Q: What does DFT (r2SCAN) give for InAlO3 (P63/mmc)?
A: The lattice thermal conductivity in its best direction at 300 K by the Boltzmann equation in r2SCAN is 30.20 W/(m K) and the rise in the lattice thermal conductivity in r2SCAN at 300 K with one isotope of each element is 0.2 %.

Task: estimate the DFT (r2SCAN) result for Zr3SiC(011) (Cmcm).
Answer: surface energy 1.97 J/m²

Q: What does Boltzmann equation in r2SCAN+U give for olivine-type CoMgSiO4?
A: The share of the lattice thermal conductivity that is tunnelling between modes at 300 K by the Boltzmann equation in r2SCAN+U is 7.04 % and the mean width of the phonons, as a share of their frequency, at 300 K by the Boltzmann equation in r2SCAN+U is 1.63 %.

Task: estimate the r2SCAN+U result for Ta2Mn3O8(211) (I41/a).
Answer: surface energy 1.01 J/m²

Task: estimate the DFT (r2SCAN) result for Gd2S3-type scandium sesquioxide(100) (Pnma).
Answer: surface energy 0.80 J/m²

Task: estimate the DFT (r2SCAN) result for Zn7Sr2(10-11) (R-3m).
Answer: surface energy 0.74 J/m²

Task: estimate the DFT (r2SCAN) result for Tl6IO12 (R-3).
Answer: formation energy -0.71 eV per atom

Task: estimate the r2SCAN, for the best-conducting or the mean polarisation result for Pd5Te2 (C2/m) (remark: above a zero of ε1 at 5.01 eV that is too damped to count).
Answer: energy of the lowest plasmon for the best-conducting or the mean polarisation 14.13 eV

Q: What does r2SCAN+rVV10 give for Ga2SrP2 (R-3m)?
A: The net magnetic moment is 0.00 μB per atom.

Q: What does DFT (r2SCAN) give for RbLaF4 (Pnma)?
A: The theoretical least direct gap is 7.14 eV.

Q: What does r2SCAN+rVV10 give for lead thiohypodiphosphate (Pb2P2S6) (P21/c)?
A: The density is 4.78 g/cm³, the energy above competing phases is -62 meV/atom and the cohesive energy is 3.73 eV/atom.
In experiments on it, the density is 4.79 g/cm³ (monoclinic, single crystal, X-ray).

Q: What does DFT (LDA) give for Cr3Mo(221) (Cmcm) (NM calculation)?
A: The work function is 4.97 eV.